Computed values

crystal, symmetry, case, functional, surface energy [J/m2]
Sr2ZnTaO6, R-3, (20-25) surface, r2SCAN+D3, 1.07
(0001) iridium ditelluride surface, P-3m1, -, r2SCAN+rVV10, 0.41